Calculated properties

Q: What does rev-vdW-DF2//r²SCAN+rVV10 give for the reaction SiH3Cl(g) → SiH2Cl* + H* (dissociative adsorption) at two neighbouring top atoms (bare Si and bare Si) on H-covered Si(111) surface, apart from the reacting sites (in-plane supercell area 1.15 nm²) (remark: not checked against measurements)?
A: The adsorption energy before reaction (negative if bound) is -0.30 eV and the reaction energy (from the separated reactants to the product) is -2.55 eV.

Q: What does r²SCAN+rVV10 give for the ligand transfer F* + Hacac → acac* + HF, which hands acac to a top Hf atom (originally bonded to 6 F) on glassy HfF₄ (1.39 nm² slab cell) (remark: not checked against measurements; one site of one small amorphous model)?
A: The adsorption energy before reaction (negative if bound) is -1.82 eV, the reaction energy (from the separated reactants to the separated products) is -0.81 eV, the reaction energy (from the separated reactants to the adsorbed products, before desorption) is -1.23 eV, the desorption energy of the gaseous product is 0.42 eV and the reaction energy (from the separated reactants to the separated products, in the surface's lowest form found) is -0.92 eV.

Q: What does ωB97M-V//r²SCAN+rVV10 give for the reaction Si2H6(g) → SiH3* + SiH3* (dissociative adsorption) at the two atoms of one dimer (bare Si and bare Si) on (001)-(2×1) surface of Si₀.₅Ge₀.₅ strained to silicon (−2.0%), hydrogen-terminated away from the reaction site (in-plane supercell area 2.36 nm²) (remark: not checked against measurements; one random arrangement of the alloy)?
A: The adsorption energy before reaction (negative if bound) is -0.57 eV and the reaction energy (from the separated reactants to the product) is -2.76 eV.

Q: What does HSE06-D3(BJ)//r²SCAN+rVV10 give for the reaction N-H* + Zr(NMe2)4 → N-Zr(NMe2)3* + HNMe2 (first ligand exchange) on β-Si₃N₄(0001) with mixed NH₂ (6.0 per nm²) and NH (6.0 per nm²) termination (in-plane supercell area 1.50 nm²) (remark: not checked against measurements)?
A: The adsorption energy before reaction (negative if bound) is -0.98 eV, the reaction energy (from the separated reactants to the separated products) is -0.76 eV, the reaction energy (from the separated reactants to the adsorbed products, before desorption) is -0.83 eV and the desorption energy of the gaseous product is 0.06 eV.

Q: What does rev-vdW-DF2//r²SCAN+rVV10 give for the etch step (*O)3SiCl + Cl2(g) → (*O)2SiCl2 + *OCl (Cl2 breaking the Si-O back bond) on OH-terminated amorphous SiO₂ (4.1 OH nm⁻²) (Si site with initial Si-O bond lengths of 1.61, 1.63 and 1.64 Å and Si-Cl of 2.01 Å, cleavage of the 1.64 Å bond, 1.45 nm² surface cell) (remark: not checked against measurements; one patch of a glass that a learned potential made; one site of one small amorphous model; the surface is metastable, as it has a lower form)?
A: The adsorption energy before reaction (negative if bound) is -0.46 eV, the reaction energy (from the separated reactants to the product) is 0.30 eV and the reaction energy (from the separated reactants to the product, at the best site found) is -0.22 eV.

Q: What does r²SCAN+rVV10 give for the reaction H(g) + Cl* → HCl(g) (abstraction by a radical) at a surface Ge atom on Cl-covered Ge(111) (1.25 nm² cell) (remark: not checked against measurements)?
A: The adsorption energy before reaction (negative if bound) is -0.04 eV, the reaction energy (from the separated reactants to the separated products) is -0.93 eV, the reaction energy (from the separated reactants to the adsorbed products, before desorption) is -1.08 eV and the desorption energy of the gaseous product is 0.14 eV.

Q: What does RPBE//r²SCAN+rVV10 give for the reaction O-H* + Sn(tBu)(NMe2)3 → O-Sn(tBu)(NMe2)2* + HNMe2 (first ligand exchange) on hydroxylated wurtzite ZnO(0001) (5.6 bridging OH nm⁻²) (in-plane supercell area 1.08 nm²) (remark: not checked against measurements; the polar slab has an unscreened field)?
A: The adsorption energy before reaction (negative if bound) is 0.87 eV, the reaction energy (from the separated reactants to the separated products) is -0.04 eV, the reaction energy (from the separated reactants to the separated products, at the best site found) is 0.24 eV, the reaction energy (from the separated reactants to the adsorbed products, before desorption) is 0.08 eV and the desorption energy of the gaseous product is -0.12 eV.

Q: What does ωB97M-V//r²SCAN+rVV10 give for the reaction NH3(g) + H* → NH2* + H2(g) (exchange with a surface group; the two bonds swap partners) at a surface Si atom on H-terminated 4H-SiC(0001) (in-plane supercell area 0.98 nm²) (remark: not checked against measurements)?
A: The adsorption energy before reaction (negative if bound) is -0.11 eV, the reaction energy (from the separated reactants to the separated products) is -0.52 eV, the reaction energy (from the separated reactants to the adsorbed products, before desorption) is -0.58 eV and the desorption energy of the gaseous product is 0.05 eV.